Simulation summary

Task: estimate the derived from diffusion Monte Carlo on cohesion (with LDA's fixed nodes) and from the RPA on formation and cohesion (on r²SCAN's orbitals) result for Be2TeSe (No. 122).
Answer: cohesive-energy deficit in the random-phase approximation (RPA) 0.17 eV per atom

Q: What does derived from diffusion Monte Carlo on cohesion (with LDA's fixed nodes) and from the RPA on formation and cohesion (on r²SCAN's orbitals) give for SrMg2Sb2 (No. 164)?
A: The cohesive-energy deficit in the random-phase approximation (RPA) is 0.02 eV per atom.

Q: What does derived from diffusion Monte Carlo on cohesion (with LDA's fixed nodes) and from the RPA on formation and cohesion (on r²SCAN's orbitals) give for Te2O5 (ditellurium pentoxide) (No. 4)?
A: The cohesive-energy deficit in the random-phase approximation (RPA) is -0.01 eV per atom.

Q: What does derived from diffusion Monte Carlo on cohesion (with LDA's fixed nodes) and from the RPA on formation and cohesion (on r²SCAN's orbitals) give for SiP (silicon phosphide) (No. 160)?
A: The cohesive-energy deficit in the random-phase approximation (RPA) is 0.10 eV per atom.

Task: estimate the derived from diffusion Monte Carlo on cohesion (with LDA's fixed nodes) and from the RPA on formation and cohesion (on r²SCAN's orbitals) result for wurtzite-derived Mg2PN3.
Answer: cohesive-energy deficit in the random-phase approximation (RPA) 0.15 eV per atom

Task: estimate the derived from diffusion Monte Carlo on cohesion (with LDA's fixed nodes) and from the RPA on formation and cohesion (on r²SCAN's orbitals) result for Ca4As2S (No. 122).
Answer: cohesive-energy deficit in the random-phase approximation (RPA) 0.19 eV per atom

Q: What does derived from diffusion Monte Carlo on cohesion (with LDA's fixed nodes) and from the RPA on formation and cohesion (on r²SCAN's orbitals) give for t-selenium?
A: The cohesive-energy deficit in the random-phase approximation (RPA) is 0.10 eV per atom.

Q: What does derived from diffusion Monte Carlo on cohesion (with LDA's fixed nodes) and from the RPA on formation and cohesion (on r²SCAN's orbitals) give for MgS2O7 (P-1)?
A: The cohesive-energy deficit in the random-phase approximation (RPA) is 0.27 eV per atom.

Task: estimate the derived from diffusion Monte Carlo on cohesion (with LDA's fixed nodes) and from the RPA on formation and cohesion (on r²SCAN's orbitals) result for Sr2(CN2)Cl2 (C2/m).
Answer: cohesive-energy deficit in the random-phase approximation (RPA) 0.26 eV per atom

Task: estimate the derived from diffusion Monte Carlo on cohesion (with LDA's fixed nodes) and from the RPA on formation and cohesion (on r²SCAN's orbitals) result for rock-salt calcia.
Answer: cohesive-energy deficit in the random-phase approximation (RPA) 0.28 eV per atom

Q: What does derived from diffusion Monte Carlo on cohesion (with LDA's fixed nodes) and from the RPA on formation and cohesion (on r²SCAN's orbitals) give for SrCa(O2)2 (No. 123)?
A: The cohesive-energy deficit in the random-phase approximation (RPA) is 0.15 eV per atom.

Task: estimate the derived from diffusion Monte Carlo on cohesion (with LDA's fixed nodes) and from the RPA on formation and cohesion (on r²SCAN's orbitals) result for AlSiCN (Pmc21).
Answer: cohesive-energy deficit in the random-phase approximation (RPA) 0.29 eV per atom

Task: estimate the derived from diffusion Monte Carlo on cohesion (with LDA's fixed nodes) and from the RPA on formation and cohesion (on r²SCAN's orbitals) result for Sr4CaCl10 (No. 87).
Answer: cohesive-energy deficit in the random-phase approximation (RPA) 0.17 eV per atom

Task: estimate the derived from diffusion Monte Carlo on cohesion (with LDA's fixed nodes) and from the RPA on formation and cohesion (on r²SCAN's orbitals) result for Mg3SeS2 (No. 164).
Answer: cohesive-energy deficit in the random-phase approximation (RPA) 0.16 eV per atom

Q: What does derived from diffusion Monte Carlo on cohesion (with LDA's fixed nodes) and from the RPA on formation and cohesion (on r²SCAN's orbitals) give for Mg5Te4Se (I4/mmm)?
A: The cohesive-energy deficit in the random-phase approximation (RPA) is 0.16 eV per atom.

Q: What does derived from diffusion Monte Carlo on cohesion (with LDA's fixed nodes) and from the RPA on formation and cohesion (on r²SCAN's orbitals) give for Ca4AsBr5 (No. 65)?
A: The cohesive-energy deficit in the random-phase approximation (RPA) is 0.27 eV per atom.